hexagonal SrP (space group P-62m) / r²SCAN / density 3.46 g/cm³ / E_hull (compound itself excluded from the hull) -26 meV per atom / cohesive energy per atom 3.84 eV/atom
tetragonal OsBeGe (space group P4/nmm) / r²SCAN / density 11.97 g/cm³ / cohesive energy per atom 5.23 eV/atom / DOS(E_F) 0.04 per eV per atom
RbHClF (space group Pmn21) / r²SCAN / density 2.49 g/cm³ / E_hull (compound itself excluded from the hull) 7 meV per atom
trigonal MoZn9 (space group P-3m1) / r²SCAN / density 7.98 g/cm³ / E_hull (compound itself excluded from the hull) 36 meV per atom / cohesive energy per atom 1.88 eV/atom / DOS(E_F) 0.23 per eV per atom
rhombohedral LiMoP2 (space group R-3m) / r²SCAN+rVV10 / density 4.49 g/cm³ / cohesive energy per atom 4.23 eV/atom
trigonal Li2ZnSe2 (space group P3m1) / r²SCAN+rVV10 / density 4.20 g/cm³ / cohesive energy per atom 3.21 eV/atom
rhombohedral BaGe7P12 (space group R-3) / r²SCAN / density 3.87 g/cm³ / E_hull (compound itself excluded from the hull) -25 meV per atom / cohesive energy per atom 3.71 eV/atom
hexagonal Li2Si(CN2)3 (space group P6_3/mcm) / r²SCAN / density 2.31 g/cm³ / cohesive energy per atom 5.34 eV/atom
tetragonal Tl3FeI2F4 (space group P4/mmm) / r²SCAN / density 6.99 g/cm³ / E_hull (compound itself excluded from the hull) 32 meV per atom / cohesive energy per atom 3.43 eV/atom
Ra2BaAu2 (space group P4/mbm) / r²SCAN / density 8.26 g/cm³ / E_hull (compound itself excluded from the hull) 32 meV per atom / cohesive energy per atom 2.96 eV/atom / DOS(E_F) 0.36 per eV per atom
tetragonal SrOsSi3 (space group I4mm) / r²SCAN / density 6.54 g/cm³ / E_hull (compound itself excluded from the hull) 123 meV per atom / cohesive energy per atom 5.15 eV/atom / DOS(E_F) 0.37 per eV per atom
rhombohedral ordered InSe0.75S0.25 (space group R3m) / r²SCAN+rVV10 / density 5.27 g/cm³ / E_hull (compound itself excluded from the hull) 5 meV per atom / cohesive energy per atom 3.38 eV/atom
tetragonal ZnW2O5Cl4 (space group I-4m2) / r²SCAN+D4 / density 4.69 g/cm³ / E_hull (compound itself excluded from the hull) 29 meV per atom
orthorhombic SrMgSi (space group Pnma) / r²SCAN / density 3.05 g/cm³ / E_hull (compound itself excluded from the hull) 12 meV per atom / cohesive energy per atom 3.19 eV/atom
orthorhombic InBN (space group Pca2_1) / r²SCAN+rVV10 / density 4.52 g/cm³ / E_hull (compound itself excluded from the hull) 115 meV per atom / cohesive energy per atom 5.41 eV/atom / DOS(E_F) 0.20 per eV per atom
tetragonal ZrHg (space group P4/mmm) / r²SCAN+rVV10 / density 11.52 g/cm³ / DOS(E_F) 0.65 per eV per atom
orthorhombic Hf3Rh5 (space group Pbam) / r²SCAN / density 13.52 g/cm³ / E_hull (compound itself excluded from the hull) -22 meV per atom / cohesive energy per atom 6.73 eV/atom / DOS(E_F) 0.39 per eV per atom
rhombohedral Ni7Cu2Be3Si2 (space group R-3m) / r²SCAN / density 7.39 g/cm³ / E_hull (compound itself excluded from the hull) 80 meV per atom / cohesive energy per atom 4.71 eV/atom / DOS(E_F) 0.43 per eV per atom
orthorhombic Li2Al (space group Cmcm) / r²SCAN / density 1.35 g/cm³ / E_hull (compound itself excluded from the hull) 24 meV per atom / cohesive energy per atom 2.39 eV/atom / DOS(E_F) 0.27 per eV per atom
hexagonal ScNbN2 (space group P6_3/mmc) / r²SCAN+rVV10 / density 6.41 g/cm³ / E_hull (compound itself excluded from the hull) -111 meV per atom / cohesive energy per atom 7.10 eV/atom
monoclinic RuSi3As3 (space group Cm) / r²SCAN / density 5.26 g/cm³ / E_hull (compound itself excluded from the hull) 131 meV per atom / cohesive energy per atom 4.30 eV/atom / DOS(E_F) 0.60 per eV per atom
tetragonal NaNiGe (space group P4/nmm) / r²SCAN / density 4.66 g/cm³ / E_hull (compound itself excluded from the hull) 11 meV per atom / cohesive energy per atom 3.43 eV/atom / DOS(E_F) 0.34 per eV per atom
ThSnH (space group Cmcm) / r²SCAN / density 9.74 g/cm³ / cohesive energy per atom 4.40 eV/atom / DOS(E_F) 0.56 per eV per atom
orthorhombic HfSiTe4 (space group Cmc2_1) / r²SCAN+rVV10 / density 6.84 g/cm³ / E_hull (compound itself excluded from the hull) 30 meV per atom / cohesive energy per atom 4.09 eV/atom